Computed values

Crystal	Case	Functional	Remark	Result
amorphous In-Ga-Zn-O (In:Ga:Zn = 1:2:1)	interstitial H (charge 0; with a neutral H atom or a hole on O)	r2SCAN meta-GGA	not checked against measurements; a learned potential made the glass; such forms are almost never the stable ones; some sites aren't minima in HSE06; some sites ionize in HSE06	standard deviation of the full EPR spectrum due to In, Ga and H hyperfine coupling, averaged over 9 sites 19.6 mT; minimum standard deviation of the full EPR spectrum due to In, Ga and H hyperfine coupling among 9 sites 13.9 mT; highest root-mean-square width of the overall ESR hyperfine envelope from In, Ga and H nuclei among 9 sites 28.3 mT; 1σ dispersion across 9 sites of the root-mean-square width of the complete electron paramagnetic resonance spectrum from In, Ga and H hyperfine couplings 3.9 mT
aqueous conversion of [Ti(C5HF6O2)(OH)3(H2O)] (distorted octahedral, singlet, ligand bound by 2 carbonyl O) to [TiO(C5HF6O2)(OH)(H2O)] (square pyramidal, singlet, ligand bound by 2 carbonyl O)	balanced by liquid water; ligand, in any protonation state: hexafluoroacetylacetonate	PBE0-D3(BJ)/SMD//B3LYP-D4 with no outer waters	not checked against measurements	ΔG⦵ at 25 °C 15.4 kJ mol⁻¹
H/Si(111)	reaction SiCl4(g) + H* → SiCl3* + HCl(g) (exchange with a surface group; the two bonds swap partners) at a surface Si atom, 1.15 nm² cell	r2SCAN+rVV10	not checked against measurements	reactant E$_{ad}$ (negative for exothermic adsorption) -0.28 eV; E$_{rxn}$ (non-interacting reactants to non-interacting products) 0.55 eV; ΔE (separated reactants → adsorbed products, before desorption) 0.35 eV; energy change on desorption of the product molecule (adsorbed → gas) 0.20 eV
gaseous IrO2F⁺	doublet, cation of: fluorodioxoiridium	ωB97X-D3(BJ)	-	zero-point vibrational energy 0.209 eV
the gas-phase ion-pair formation e⁻ + W(C2H4)(CO)4 → W(C2H4)(CO)3⁻ + CO⁺ + e⁻	-	ωB97M-V//ωB97X-D3(BJ)	not checked against measurements	thermodynamic threshold (T = 0 K) 14.22 eV
gaseous BClBr	name: bromochloroboron	ωB97X-D3(BJ)	-	R_B–Cl 1.718 Å; R_B–Br 1.884 Å; ∠Br–B–Cl 125 °
amorphous In-Ga oxide (In:Ga = 1:1)	In atom (bonded to 5 O and 1 H; to 6 O without the defect; 2.02 Å from the defect) at an O vacancy holding one H (charge -1; as H on metal; the missing O was bonded to 3 In and 1 Ga; nearest metals In at 2.0 Å, Ga at 2.1 Å, In at 2.2 Å, In at 2.4 Å and Ga at 3.2 Å)	HSE06 on r2SCAN geometries	such values missed their lab check, which had only other elements; a learned potential made the glass; it may ionize in a larger cell; metals trap two of the electrons, and in HSE06 such forms are almost never as stable as charge +1	¹¹⁵In quadrupolar coupling constant C_Q -257 MHz
the Pd vacancy on Pd-terminated Fe2P-type Pd2Si(11-20)	ideal cut, lowest-energy termination	DFT (PBEsol)	not checked against measurements; this ideal face wouldn't be stable in equilibrium; the crystal distorts easily, so it may depend on the cell	300 °C effective formation energy referred to the bulk crystal at stoichiometry 0.12 eV
gaseous CH2=CHCN	name: acrylonitrile	PBE0-D3(BJ)//ωB97X-D3(BJ)	-	ionization energy without geometry relaxation 10.78 eV; adiabatic ionization potential 10.53 eV
beta-gallium sesquioxide	point defect As$_{O}$, on the O site with 4 Ga neighbours at a mean 2.01 Å, net spin 1 μB at charge +4 and 0 μB at charge +3	HISS	it has rearranged away from the named sites; one charge is never the lowest (negative U); an unsure charge correction; this method missed its lab check	charge-state transition level (4+/3+) referenced to the VBM 2.33 eV; charge-state transition level (4+/3+) under the CBM 3.06 eV
gaseous RuI(CO)4	name: tetracarbonyliodoruthenium	r2SCAN-D4//ωB97X-D3(BJ)	not checked against measurements	ionization energy without geometry relaxation 7.73 eV; adiabatic ionization potential 7.61 eV; adiabatic electron affinity EA_ad 2.89 eV
corundum (aluminum(III) oxide)	point defect Ca$_{Al}$, net spin 2 μB at charge +1 and 1 μB at charge 0	HSE06 + one-dimensional multiphonon theory	the carrier changes its orbital on the way; from an extrapolated curve; such values missed their lab check badly, and real capture can be far faster	direct multiphonon-emission cross section for valence-band hole capture at 300 K, q = 0 1.9e-15 cm²; direct multiphonon-emission cross section for valence-band hole capture at 150 K, q = 0 2.4e-15 cm²; direct multiphonon-emission cross section for valence-band hole capture at 450 K, q = 0 1.8e-15 cm²; C$_p$ (300 K, direct multiphonon capture, defect charge q = 0 before capture) 1.5e-08 cm³/s; thermal activation energy of σ$_p$ near 300 K, hole capture by the defect in charge state 0 -0.01 eV